{"compound": "Cu2MgSnSe4", "space_group": "P-42m", "method": "r2SCAN", "abs(C_Q) for Mg [MHz]": 0.335, "highest-frequency Mg NQR line [MHz]": 0.101, "electric field gradient V_zz at Sn [×10²¹ V/m²]": 0.26, "quadrupole asymmetry parameter for tin": 0.00, "electric field gradient V_zz at Se [×10²¹ V/m²]": 28.4, "quadrupole asymmetry parameter for selenium": 0.17}
{"compound": "Cl12Mn5Zn", "space_group": "C2/m, monoclinic", "method": "r²SCAN+U+rVV10", "magnetic moment per atom [Bohr magnetons per atom]": 0.28}